DFT results

- BAs, sheet: LDA calculated direct band gap 0.723 eV
- LiInO2 in R-3m, -0.75% uniaxial strain along [0001]: HSE06@PBE calculated direct band gap 4.034 eV
- Cd3Be3S5Se in P3m1: HSE06@PBE calculated direct band gap 2.605 eV
- WSnO5 in Pm, No. 6: HSE06@PBE calculated direct band gap 2.673 eV
- MoW3Te8 in P-6m2, No. 187: PBE0@PBE calculated direct band gap 1.955 eV
- InPS2Te2 in C2, -3% biaxial strain in the (001) plane, other dimensions held: PBE+D3(BJ) calculated direct band gap 0.295 eV
- HgMgO2 in P3m1, No. 156: r2SCAN+D4 (remark: doubtful: the gap is so narrow that the bands may be crossed or inverted) calculated direct band gap 0.071 eV
- CdGeCl6, sheet, on the lattice of CdSiCl6: HSE06+D3(BJ) calculated direct band gap 3.948 eV